Simulation summary

When ZrTiSi(100) in P4/nmm (thickness t = 9.4 Å) is calculated with GGA-PBEsol, the density of states within about 0.2 eV of the Fermi level is 1.167 states/eV per atom.

When the (110) surface of RbHgBr3 in C2/m (8.3 Å film) is calculated with rSCAN (remark: doubtful: it includes the strain energy of another functional's geometry), the surface energy is 0.1 J/m2.

We ran r²SCAN on a phosphorus dopant on an oxygen site (next to 1 W) in Bi6WO12 in R-3 (1 of 24 replaced) and found that its lattice constant c is 9.475 Å and its change in volume per atom is 4.118 %.

When AuIn2Sn2Sb(11-20) in R-3m (thickness t = 10.7 Å) is calculated with WC (remark: doubtful: it includes the strain energy of another functional's geometry), the surface energy is 0.5 J/m2.

We ran r²SCAN on MnSbS2Cl(010) in Pnma (thickness t = 5.7 Å) (remark: not the ground state) and found that its ionization energy is 5.1 eV.

We ran HSE06+D3(BJ) on a neutral vacant niobium site (site 3 of 4) in Nb4MoS10 in R3m (45-atom simulation cell) and found that its density of states within about 0.4 eV of the Fermi level is 0.405 states/eV per atom.

We ran vdW-DF-C09 on a (10-10)-cut slab of CaMgAu2 (thickness: approx. 9 Å, indexing: ordered cell) and found that its work function is 2.8 eV.

We ran optB86b-vdW on Zn substituting for Ni in Ni3Si in Pm-3m (1 in 24) (remark: doubtful: it includes the strain energy of another functional's geometry) and found that its substitution energy is 0.5 eV.

We ran HSE06+D3(BJ) on DySBr in Pmmn and found that its theoretical band gap is 3.3 eV.

When Sc8C2TeSeS2 in C2/m is calculated with GGA-PBEsol, the density of states within about 0.4 eV of the Fermi level is 0.594 states/eV per atom and the energy of mixing from Sc4CSeS and Sc4CTeS in the Imma structure is -2.537 meV/atom.

When Cd5HgO6 in C2/m is calculated with PBEsol+D3, the theoretical band gap is 0.0 eV.

When V(111) in Im-3m (thickness t = 16.2 Å) is calculated with r²SCAN, the density of states within about 0.2 eV of the Fermi level is 1.602 states/eV per atom.

When Ba2ZnAsSb(100) in P21/m (thickness t = 14.9 Å) is calculated with HSE, the mean distance to the nearest neighbour is 2.779 Å, the distance between the film's outermost nuclei is 12.98 Å and the shortest distance between two atoms is 2.379 Å.

We ran r²SCAN on the (010) surface of GaAlS3 in Pnma (5.3 Å film) and found that its ionization energy is 6.7 eV.

We ran HSE on an indium dopant on a tin site (site 2 of 4) in SnGe2 in Pmm2 (1 of 8 replaced) and found that its density of states within about 0.4 eV of the Fermi level is 0.073 states/eV per atom.

When ZrPdIn2(110) in P4/mmm (thickness t = 9.1 Å) is calculated with HISS, the theoretical band gap is 0.0 eV.